Computed values

Q: What does HSE06 on r2SCAN geometries give for an In atom (with a share of the trapped electrons; neighbours O at 2.17, 2.25, 2.26 and 2.42 Å; nearest metal Zn at 2.65 Å; 3.68 Å from the defect) at an O vacancy holding one H (charge -1; as H on metal; the missing O was bonded to 3 In and 1 Zn; nearest metals In at 2.0 Å, In at 2.1 Å, Zn at 2.4 Å, Zn at 3.2 Å and Zn at 3.2 Å) in amorphous In-Ga-Zn oxide (In:Ga:Zn = 2:1:3) (remark: such values missed their lab check, which had only other elements; a learned potential made the glass; it may ionize in a larger cell; metals trap two of the electrons, and in HSE06 such forms are almost never as stable as charge +1; includes a lasting rearrangement of the glass)?
A: The QCC C_Q for In-115 is -295 MHz and the electric field gradient asymmetry parameter is 0.63.

Q: What does r²SCAN give for an In atom (bonded to 4 O and 1 H; to 5 O without the defect; 2.18 Å from the defect) at an O vacancy holding two H (charge +2; as one H on metal and a hydroxyl; the missing O was bonded to 2 In and 1 Zn; nearest metals Zn at 1.8 Å, In at 2.2 Å, In at 2.5 Å, In at 3.4 Å and In at 3.4 Å) in amorphous InZnO_x (In/Zn = 5/1) (remark: such values missed their lab check, which had only other elements; a learned potential made the glass)?
A: The QCC C_Q for In-115 is -250 MHz and the electric field gradient asymmetry parameter is 0.75.